First-principles data

1. pure-silica chabazite (SiO2) in R-3m: r²SCAN+rVV10 formation enthalpy -3.00 eV/atom; vs expt.: SiO2 (phase not stated): formation enthalpy = -910.9 kJ/mol (298.15 K, solid)
2. MnNi₃ intermetallic in P6₃/mmc: DFT-r2SCAN spin polarization of the current (negative for minority spin) 55 %, smallest principal plasma frequency 5.33 eV, ħω_p (largest principal component) 5.48 eV, ρλ figure of merit 9.3 10⁻¹⁶ Ω m², resistivity–mean free path product along the most favorable axis 8.1 10⁻¹⁶ Ω m², resistivity times electron mean free path along the axis where the product is largest 10.1 10⁻¹⁶ Ω m²
3. potassium nickel sulfide K₂NiS₂ in Immm, neutral vacancy on the S sublattice: DFT-r2SCAN change in total supercell magnetisation on introducing a vacancy 0.00 Bohr magnetons
4. cesium zirconium bismuth nitride CsZr₉Bi₆N₆ in P31m: DFT-r2SCAN formation enthalpy -1.19 eV/atom
5. Hf5InB8Bi in P3m1, (0001) surface: DFT-r2SCAN surface energy σ 0.12 J/m^2
6. La₃Co₄Si₂B₂Br in I4̄m2: r²SCAN, with faces that a learned potential relaxed and DFT didn't E_f (5 nm NP, from slabs relaxed by MLIP, not DFT) -0.536 eV/atom
7. Ti₂CN in P4/mmm: DFT-r2SCAN V/N 9.8 Å^3/atom
8. gallium vanadium chloride GaVCl₃ in R3c: r²SCAN+rVV10 V/N 22.6 Å^3/atom